crystal & symmetry & case & experimental value & functional & remark & electron affinity [eV] \\
\hline
KGaSe2 & C2/c & (001) surface, 10.7 Å film & - & r2SCAN+rVV10 & - & 2.64 \\
MgZnTe₂ & Pna2₁ & (010) slab, 17.7 Å thick & - & OFR2 & - & 3.24 \\
Al₃AsSb₂ & I4̄m2 & (100) slab, 8.5 Å thick & - & TASK & - & 3.71 \\
WMoS4 & - & sheet & - & PBEsol & - & 4.05 \\
magnesium acetylide & P4₂/mnm & (110) slab, 11.1 Å thick & - & LDA & - & 4.17 \\
InGa₃N₂As₂ & Cm & (010) slab, 9.0 Å thick & - & r2SCAN+D3(BJ) & - & 4.41 \\
Sn₂Te₅ & C2/m & (100) slab, 5.8 Å thick & - & TM & - & 3.58 \\
tetragonal rutile tin dioxide & - & (101) slab, 10.7 Å thick & SnO2 (P42/mnm): electron affinity = 4.8 eV & HSE12 & - & 5.91 \\
Ga₃NAsSb & Cm & (010) slab, 3.8 Å thick & - & PBEsol & - & 3.71 \\
Cs₃RbK₂Sb₂ & P3m1 & (112̄0) slab, 6.1 Å thick & - & r²SCAN & - & 1.50 \\
Na₂UI₆ & R3̄ & two-dimensional crystal, 2 monolayers & - & r2SCAN+D3(BJ) & - & 5.22 \\
Ba₃GeO & Pnma & (100) slab, 15.1 Å thick & - & HSE06 & - & 1.53 \\
Sn₂SSe₃ & Pmn2₁ & two-dimensional crystal, layer number N = 1 & - & LDA & doubtful & 5.28 \\
V₂Ti₂O₇ & P1̄ & (010) slab, 15.0 Å thick & - & r2SCAN+rVV10 & - & 5.11 \\
lutetium oxide & R3̄c & (0001) slab, 9.8 Å thick & Lu2O3 (Ia-3): electron affinity = 2 eV & PBEsol & - & 1.33 \\
LiAlP2S6 & - & sheet & - & sX-LDA & - & 3.68 \\